DFT results

cubic Ti4Co7Ge6 (space group Im-3m), W atom occupying a Ti lattice site (WTi), 1 in 8 by DFT (r2SCAN) (remark: doubtful: the cells may be in different spin or electronic states, so their differences needn't come from the stated change) -> density of states within about 0.4 eV of the Fermi level 0.570 states/eV per atom, spin polarisation near the Fermi level 18.54 %, net spin moment of the cell 15.71 μB, largest spin moment on one atom 1.264 μB
tetragonal Y2ScZn (space group P4mm), Zr atom occupying an Y lattice site (ZrY) (next to 1 Sc, 8 Y and 4 Zn), 1 in 16 by DFT-PBEsol -> density of states within about 0.4 eV of the Fermi level 1.242 states/eV per atom